Simulation summary

We ran revM11 on neutral antisite zinc on the germanium sublattice (Zn_{Ge}) in GeRb2Zn (Cmcm, no. 63) (32-atom cell) and found that its total magnetic moment per cell is 2 μ_B and its max. atomic spin moment ms is 0.187 μ_B.